Computed values

H loss from cyclic C(CHCH3)CHCHCHCH* to cyclic C(CHCH2)CHCHCHCH* and adsorbed H on Al-terminated NiAl(100)
functional: rev-vdW-DF2
remark: this method missed its lab check; the barrier may be too low, as DFT didn't follow the whole path
Ea from the adsorbed reactant: 0.90 eV
Ea,app (from the gas-phase reactant): -2.47 eV

AlAs, H–C complex (H_i–C_As), charge 0, C3v symmetry, local vibrational mode: the highest of 9, mainly a stretch of C-H
functional: r2SCAN
mode kinetic energy fraction on the defect H: 0.93
mode kinetic energy fraction on the defect C: 0.07
vibration angle of the defect's H atom from a ⟨111⟩ direction: 0 deg

GaP, vacancy–Si complex (V_Ga–Si_Ga), charge -2, atom: P with 1 Si at 2.22 Å and 2 Ga at 2.36 Å, 2.2 Å from the defect
functional: r2SCAN
ground-state partial charge on phosphorus from Bader analysis: -0.96 e
shift in the QTAIM atomic charge of P from its value in the defect-free crystal: -0.16 e

hydroxylated monoclinic HfO2 (-111) facet with 2.3 terminal OH and 2.3 μ-OH groups per nm², C atom (in C12H14Hf; bonded to H, 2 C and Hf; one of 8 alike) of the adsorbed product of the step O-H* + O-Hf(MeCp)2(OMe)* → (O)2Hf(MeCp)2* + MeOH (earlier: Hf(MeCp)2Me(OMe) binds at O-H and loses Me as CH4), coverage 0.76 × 10¹⁴ cm⁻²
functional: r2SCAN ΔSCF on r2SCAN+rVV10 geometries
remark: not checked against measurements; the product may have lower forms
core-level C 1s binding-energy shift (relative to C bonded to H, 2 C and Hf in gaseous Hf(MeCp)2Me(OMe), a mean over 4 such atoms): -0.09 eV
initial-state part of the C 1s shift (relative to C bonded to H, 2 C and Hf in gaseous Hf(MeCp)2Me(OMe), a mean over 4 such atoms): 0.83 eV
final-state (screening) part of the C 1s shift (relative to C bonded to H, 2 C and Hf in gaseous Hf(MeCp)2Me(OMe), a mean over 4 such atoms): -0.92 eV

AlN (space group P63mc), C on N's site at the threading screw (c-type) dislocation, Burgers vector [0001], line along [0001], lowest core structure found, one defect per 10.0 Å of line
functional: HSE06 on r2SCAN geometries
remark: the same calculation in r2SCAN missed its lab check in Si
defect–dislocation interaction energy at defect charge q = -1, with attraction counted as positive: 1.55 eV
defect–dislocation interaction energy at defect charge q = +1, with attraction counted as positive: 4.72 eV

SiO2(101) surface (α-cristobalite) bearing 4.9 OH/nm² as single silanols, reaction O-Ti(C5H5)(NMe2)2* + O3 → O-Ti(NMe2)2(C5H5O3)* (oxidant's insertion; following O-H* + TiCp(NMe2)3 → O-Ti(C5H5)(NMe2)2* + HNMe2; the grafted Ti is bonded to one O of the surface), slab model with a 1.63 nm² lateral cell
functional: RPBE//r2SCAN+rVV10
remark: not checked against measurements; a higher saddle may lie on the way; one determinant describes ozone poorly
TS energy vs. separated reactants: 0.31 eV
backward reaction barrier: 0.48 eV

N2H4* → NH2NH* + H* on acac-precovered Ir(211) (1.6 acac/nm²), 1.82 nm² cell, acac: acetylacetonate
functional: RPBE//rev-vdW-DF2
remark: the layer has a lower arrangement that the search missed; the layer rearranges into a lower form than its reference; the search may have missed a lower arrangement of the layer; any barrier to entering the layer is left out
Ea,app (from the gas-phase reactant): -0.62 eV

MoCl5-adsorbed hydroxylated bixbyite In2O3 (111) surface, 3.4 bridging OH groups/nm², coverage 0.56 per nm², reacted: split into MoOCl4 (with O from the surface, on In and O) and Cl (on In), 1 Mo-Cl bond opened
functional: ωB97M-V//r2SCAN+rVV10
remark: not checked against measurements; other products may be lower
ΔE_ads, reactive, from the gas phase (exothermic < 0): -4.71 eV

InMe3 adsorbed on β-Si3N4(0001) with 6.0 Si-H and 6.0 NH per nm², coverage 0.67 per nm², intact
functional: r2SCAN+rVV10
adsorption-induced deformation energy of the surface: 0.09 eV
molecular deformation energy on adsorption: 0.11 eV
interaction energy (E_int) of the distorted fragments, adsorbate and surface: -1.05 eV
nonlocal dispersion component of E_ads: -0.37 eV

[Hf(OH)2(H2O)6]²⁺ + C6H6O ⇌ [Hf(C6H5O)(OH)(H2O)6]²⁺ + H2O in water, ligand, in any protonation state: phenolate
functional: PBE0-D3(BJ)/SMD//B3LYP-D4 with no outer waters
remark: not checked against measurements, and ωB97M-V/SMD's mean absolute error on binding constants is 9.3 log units
log10 equilibrium constant (25 °C): 1.2

aniline adsorbed on zinc-blende ZnS(110), with one H2S for each top Zn, a third of them split into SH and H, 0.82 intact molecules per nm²
functional: r2SCAN+rVV10
remark: at best metastable, as a reacted form is lower in r2SCAN+rVV10
Bader charge on the adsorbate (net, positive for electron loss): 0.01 e
VL shift upon adsorption: 0.11 eV

rutile TiO2 (space group P4_2/mnm), substitutional Re on the Ti site (Re_Ti), net magnetization 1 μB (q = +2), 2 μB (q = +1), metastable geometry for q = +1
functional: HISS
remark: depends on the cell's size
mass-weighted lattice relaxation ΔQ between the +2 and +1 charge states: 1.89 amu^½ Å
max. atomic displacement, +2/+1: 0.10 Å